Simulation summary

spin-polarized r2SCAN+rVV10 on geometries relaxed without spin gives a shorted metal-ferroelectric-metal structure of Pca2_1 Hf0.5Zr0.5O2(001) with Ti-terminated TiN(111) as top and bottom electrodes (8 cation planes thick, ordered alloy, rock-salt TiN strained to fit the film, abrupt single-domain model, polarization counted from cubic fluorite, with 1/2 H added for each outermost cation at its top interface) (remark: not checked against measurements) an energy of the up-polarized state relative to the down-polarized state of -0.02 J/m².
PBEsol on r2SCAN+rVV10 geometries gives a shorted metal-ferroelectric-metal structure of Pca2_1 ZrO2(001) with Ti-terminated TiN(111) as top and bottom electrodes (8 cation planes thick, rock-salt TiN strained to fit the film, abrupt single-domain model, polarization counted from cubic fluorite, with 1 O removed for each outermost cation at its top interface) (remark: not checked against measurements) an energy of the up-polarized state relative to the down-polarized state of -0.11 J/m².